Computed values

alpha-NbO2 (space group I41/a) was studied in DFT-r2SCAN, where its F$_{vib}$(50 K) equals 67 meV atom⁻¹, its F$_{vib}$(100 K) equals 66 meV atom⁻¹, its F$_{vib}$(200 K) equals 58 meV atom⁻¹, its F$_{vib}$(298 K) equals 43 meV atom⁻¹, its F$_{vib}$(600 K) equals -40 meV atom⁻¹ and its F$_{vib}$(1000 K) equals -205 meV atom⁻¹.

Within r2SCAN+rVV10, In3TeSe3 (space group R-3) is found to have a F$_{vib}$(50 K) of 20 meV atom⁻¹, a F$_{vib}$(100 K) of 13 meV atom⁻¹, a F$_{vib}$(200 K) of -16 meV atom⁻¹, a F$_{vib}$(298 K) of -55 meV atom⁻¹, a F$_{vib}$(600 K) of -222 meV atom⁻¹ and a F$_{vib}$(1000 K) of -503 meV atom⁻¹.

ZrLu$_2$O$_5$ (space group Cmcm) was studied in DFT-r2SCAN, where its F$_{vib}$(50 K) equals 61 meV atom⁻¹, its F$_{vib}$(100 K) equals 60 meV atom⁻¹, its F$_{vib}$(200 K) equals 49 meV atom⁻¹, its F$_{vib}$(298 K) equals 31 meV atom⁻¹, its F$_{vib}$(600 K) equals -61 meV atom⁻¹ and its F$_{vib}$(1000 K) equals -240 meV atom⁻¹.

Within DFT-r2SCAN, Ba(AsF6)F (space group P-1) is found to have a F$_{vib}$(50 K) of 57 meV atom⁻¹, a F$_{vib}$(100 K) of 53 meV atom⁻¹, a F$_{vib}$(200 K) of 39 meV atom⁻¹, a F$_{vib}$(298 K) of 16 meV atom⁻¹, a F$_{vib}$(600 K) of -90 meV atom⁻¹ and a F$_{vib}$(1000 K) of -288 meV atom⁻¹.

CdHg$_2$TeSe$_2$ (space group Cmc2$_1$) was studied in r2SCAN+rVV10, where its F$_{vib}$(50 K) equals 16 meV atom⁻¹, its F$_{vib}$(100 K) equals 5 meV atom⁻¹, its F$_{vib}$(200 K) equals -30 meV atom⁻¹, its F$_{vib}$(298 K) equals -76 meV atom⁻¹, its F$_{vib}$(600 K) equals -264 meV atom⁻¹ and its F$_{vib}$(1000 K) equals -573 meV atom⁻¹.

Within r2SCAN+U, FeMg$_2$TeO$_6$ (space group P1) is found to have a F$_{vib}$(50 K) of 72 meV atom⁻¹, a F$_{vib}$(100 K) of 71 meV atom⁻¹, a F$_{vib}$(200 K) of 65 meV atom⁻¹, a F$_{vib}$(298 K) of 51 meV atom⁻¹, a F$_{vib}$(600 K) of -25 meV atom⁻¹ and a F$_{vib}$(1000 K) of -180 meV atom⁻¹.

B2 CoSc was studied in DFT-r2SCAN, where its F$_{vib}$(50 K) equals 36 meV atom⁻¹, its F$_{vib}$(100 K) equals 34 meV atom⁻¹, its F$_{vib}$(200 K) equals 19 meV atom⁻¹, its F$_{vib}$(298 K) equals -6 meV atom⁻¹, its F$_{vib}$(600 K) equals -125 meV atom⁻¹ and its F$_{vib}$(1000 K) equals -342 meV atom⁻¹.

Within r2SCAN+rVV10, beta-HfNBr (space group R-3m) is found to have a F$_{vib}$(50 K) of 53 meV atom⁻¹, a F$_{vib}$(100 K) of 50 meV atom⁻¹, a F$_{vib}$(200 K) of 35 meV atom⁻¹, a F$_{vib}$(298 K) of 12 meV atom⁻¹, a F$_{vib}$(600 K) of -98 meV atom⁻¹ and a F$_{vib}$(1000 K) of -301 meV atom⁻¹.